DFT-LDA gives the PdAs2 (001) surface (space group Pa-3, no. 205) (6.0 Å film) an ionization energy of 5.13 eV.
WC predicts that the Cu3SbSe4 (100) surface (space group I-42m, no. 121) (8.4 Å film) has a work function of 4.94 eV.
r2SCAN meta-GGA gives W2MoC3 (space group Cm, no. 8) a lattice constant a of 7.592 Å, a lattice constant b of 2.916 Å, a lattice constant c of 11.58 Å, a density of 13.25 g/cm³, a mean distance to the nearest neighbour of 2.197 Å and a β of the conventional cell of 102.4 °.
DFT (PBE) predicts that the PdPt5Ge3 (010) surface (space group Amm2, no. 38) (17.3 Å film) (remark: doubtful: it includes the strain energy of another functional's geometry) has a surface energy of 1.26 J/m2.
DFT-LDA gives the ScZnInO4 (11-20) surface (space group R3m, no. 160) (8.6 Å film) an ionization energy of 5.77 eV.
r2SCAN meta-GGA gives a (001)-oriented film of CsI (about 12 Å thick, with Ag for the outermost Cs) a mean distance to the nearest neighbour of 3.206 Å, a height between the outermost atoms of 7.124 Å and a distance from a replaced site to the nearest atom of the rest of the film of 2.849 Å.
r2SCAN meta-GGA gives B at the C position (B_C) in Na2CO3 (space group C2/m, no. 12) (12.5% B) a net spin moment of the cell of 1 μB and a largest spin moment on one atom of 0.245 μB.
r2SCAN meta-GGA predicts that Nb at the Ti position (Nb_Ti) (site 3 of 3) in Ti3Ta3Al2C4 (space group P3m1, no. 156) (1 in 12) has a lattice constant a of 3.106 Å, a lattice constant c of 18.74 Å, a mean distance from the doped site to its 3 nearest neighbours of 2.140 Å and a change in volume per atom of 0.238 %.